monoclinic HfO2(001) film on an amorphous SiO2 substrate, Hf atom (bonded to 5 O at 1.98 to 2.26 Å and 1 Hf at 3.23 Å; 1.8 Å from the defect's centre; 1.6 Å into the monoclinic HfO2 from the interface) at an O vacancy (charge 0; 0.8 Å into the monoclinic HfO2 from the interface) in a stack | HSE06 (remark: one small model of the interface) | ground-state intrinsic atomic orbital (IAO) charge on the hafnium atom: 1.24 e
indium zinc oxide (amorphous, 2 In per 1 Zn), random O atom, defect-free | LAK with a full core hole on r2SCAN geometries (remark: such values missed their lab check; a learned potential made the glass) | mean O K-edge NEXAFS onset of the 10 sites having 3 In as bonded neighbours (threshold of 0.25 Mb, spectra broadened by 1 eV and calibrated to the experimental peak of ZnO): 531.28 eV | O K-edge absorption onset averaged over the 26 sites bonded to 3 In and 1 Zn (0.25 Mb threshold, 1 eV broadening, calibrated to the measured ZnO peak): 531.57 eV | mean O K-edge NEXAFS onset of the 9 sites having 4 In as bonded neighbours (threshold of 0.25 Mb, spectra broadened by 1 eV and calibrated to the experimental peak of ZnO): 531.53 eV | O K-edge absorption onset averaged over the 4 sites bonded to 1 In and 3 Zn (0.25 Mb threshold, 1 eV broadening, calibrated to the measured ZnO peak): 531.83 eV | 64-site mean of the normalised first moment M1/M0 of the O K-edge XAS (528–548 eV integration window, 1 eV broadening, calibrated against the measured ZnO peak): 538.29 eV | O K-edge absorption centroid (528–548 eV, 1 eV broadening, calibrated to the measured ZnO peak, minimum over 64 sites): 537.71 eV
NiAl (space group Pm-3m), randomly placed Ru atoms on Ni sites, 11.8 per 100 lattice sites, or 24% of the Ni sites, atoms at rest, averaged over directions | PBEsol + Kubo-Greenwood | residual (zero-temperature) resistivity: 47.2 μΩ cm | concentration-normalised residual resistivity of the defects: 4.0 μΩ cm per % of sites
4H-silicon carbide, substitutional N impurity at the C site paired with a vacancy on the Si sublattice, hexagonal C site plus cubic (k) Si site, M(q = -1) = 2 μ_B, M(q = -2) = 1 μ_B | HSE06 | E(−1/−2) - E_VBM: 2.30 eV | E_CBM - E(−1/−2): 0.84 eV